DFT results

compound & space group & theory & remark & result \\
\hline
Bi$_{2}$O$_{2}$S & Pnnm & HSE06 + SOC & - & undoped carriers of each sign (600 K) 2.9e+14 per cm³ \\
Zr6O11 & Pmm2 & r2SCAN + SOC & The undoped crystal's own electrons and holes change the coefficient by 10 μV/K or more up to 10¹⁸ per cm³ at 600 K and up to 10¹⁹ at 900 K, and the second set's often at heavier doping and lower temperature too. Those values hang on the gap, and on giving electrons and holes the same relaxation time. r2SCAN usually makes a gap too narrow. HSE06 gives these bands a gap of 1.15 eV & undoped carriers of each sign (300 K) 2.3e+14 per cm³ \\
Y$_{3}$CuGeS$_{7}$ & P6$_{3}$ & r2SCAN + SOC & - & undoped carriers of each sign (900 K) 5.4e+14 per cm³ \\
GaGeSe & R$\bar{3}$m & r2SCAN + SOC & The undoped crystal's own electrons and holes change the coefficient by 10 μV/K or more up to 10¹⁸ per cm³ at 900 K, and the second set's often at heavier doping and lower temperature too. Those values hang on the gap, and on giving electrons and holes the same relaxation time. r2SCAN usually makes a gap too narrow. HSE06 gives these bands a gap of 0.98 eV & undoped carriers of each sign (300 K) 1.2e+13 per cm³ \\
Y3NTe3 & P21/c & r2SCAN + SOC & - & undoped carriers of each sign (600 K) 2.5e+14 per cm³ \\
Ba$_{2}$BiInS$_{5}$ & Cmc2$_{1}$ & HSE06 + SOC & - & undoped carriers of each sign (900 K) 5.4e+14 per cm³ \\
paraelectric SbSI & Pnma & HSE06 + SOC & - & undoped carriers of each sign (900 K) 9.1e+14 per cm³ \\
half-Heusler FeTiTe & - & HSE06 + SOC & - & undoped carriers of each sign (900 K) 5.1e+15 per cm³ \\
BaSn$_{2}$S$_{5}$ & Pccn & r2SCAN + SOC & - & undoped carriers of each sign (900 K) 1.4e+15 per cm³ \\
GeNb2O6 & C2/c & r2SCAN + SOC & - & undoped carriers of each sign (900 K) 1.6e+15 per cm³ \\
Ba$_{3}$P$_{14}$ & P2$_{1}$/c & r2SCAN + SOC & - & undoped carriers of each sign (900 K) 2e+15 per cm³ \\
TaO$_{2}$ & I4$_{1}$/a & HSE06 + SOC & - & undoped carriers of each sign (600 K) 1.8e+15 per cm³ \\
CaCuScTe3 & P21/m & HSE06 + SOC & - & undoped carriers of each sign (300 K) 1.8e+13 per cm³ \\
C$_{11}$H$_{9}$CuIN$_{3}$O & P$\bar{1}$ & r2SCAN + SOC & The undoped crystal's own electrons and holes change the coefficient by 10 μV/K or more up to 10¹⁹ per cm³ at 900 K, and the second set's often at heavier doping and lower temperature too. Those values, of which some even have their sign reversed, hang on the gap, and on giving electrons and holes the same relaxation time. r2SCAN usually makes a gap too narrow. HSE06 gives these bands a gap of 2.62 eV; The holes are so heavy that they may hop rather than move in bands, which the calculation assumes & undoped carriers of each sign (600 K) 4.8e+15 per cm³ \\
MgZn$_{4}$Se$_{5}$ & P3m1 & r2SCAN + SOC & - & undoped carriers of each sign (900 K) 1.8e+14 per cm³ \\
K4ZnAs2 & R-3m & r2SCAN + SOC & The undoped crystal's own electrons and holes change the coefficient by 10 μV/K or more up to 10¹⁸ per cm³ at 900 K, and the second set's often at heavier doping and lower temperature too. Those values hang on the gap, and on giving electrons and holes the same relaxation time. r2SCAN usually makes a gap too narrow. HSE06 gives these bands a gap of 1.41 eV & undoped carriers of each sign (600 K) 1.8e+15 per cm³ \\
SrLaAgTe$_{2}$S & Cmcm & HSE06 + SOC & - & undoped carriers of each sign (600 K) 6.9e+13 per cm³ \\
Sr2Mg2As3 & C2/m & r2SCAN + SOC & The undoped crystal's own electrons and holes change the coefficient by 10 μV/K or more up to 10¹⁸ per cm³ at 600 K and up to 10¹⁹ at 900 K, and the second set's often at heavier doping and lower temperature too. Those values hang on the gap, and on giving electrons and holes the same relaxation time. r2SCAN usually makes a gap too narrow. HSE06 gives these bands a gap of 1.00 eV & undoped carriers of each sign (300 K) 3.9e+13 per cm³ \\
antifluorite K$_{2}$PtBr$_{6}$ & - & HSE06 + SOC & - & undoped carriers of each sign (900 K) 1.2e+15 per cm³ \\
Pb$_{2}$O$_{3}$ & Cmcm & r2SCAN + SOC & The undoped crystal's own electrons and holes change the coefficient by 10 μV/K or more up to 10¹⁸ per cm³ at 900 K, and the second set's often at heavier doping and lower temperature too. Those values hang on the gap, and on giving electrons and holes the same relaxation time. r2SCAN usually makes a gap too narrow. HSE06 gives these bands a gap of 1.86 eV & undoped carriers of each sign (600 K) 6.5e+14 per cm³ \\
CdZn$_{4}$Se$_{5}$ & R3m & r2SCAN + SOC & - & undoped carriers of each sign (600 K) 5.7e+13 per cm³ \\
Ba$_{2}$BiInSe$_{5}$ & Cmc2$_{1}$ & r2SCAN + SOC & - & undoped carriers of each sign (600 K) 1.9e+14 per cm³ \\
BaHfOS$_{2}$ & P4/mmm & HSE06 + SOC & - & undoped carriers of each sign (900 K) 2.3e+14 per cm³ \\
CaYCuSeS2 & Cmcm & HSE06 + SOC & - & undoped carriers of each sign (900 K) 3.2e+14 per cm³ \\